Calculated properties

Task: estimate the ωB97X-D3(BJ) result for gas-phase ligand exchange between RuCl4 and SiH2I2 to form RuCl3I and SiH2ClI (remark: a ground state's spin is unsure).
Answer: length of the reacting Ru–Cl bond in the first reactant 2.16 Å, Mayer bond order of the first reactant's reacting ruthenium–chlorine bond 1.10 and Ru Hirshfeld charge (first reactant) 0.51 e

Q: What does ωB97X-D3(BJ) give for the insertion reaction RuCl4 + SiH2 → Ru(SiH2Cl)Cl3 in the gas phase?
A: The Ru···Cl separation in the product after cleavage of this bond is 3.45 Å, the MBO(Ru···Cl) for the cleaved bond in the product is 0.06, the Ru-Si distance in the product (new bond) is 2.33 Å, the Mayer bond index for the Ru-Si bond formed in the product is 0.93, the Si-Cl distance in the product (new bond) is 2.05 Å and the Mayer bond index for the Si-Cl bond formed in the product is 1.14.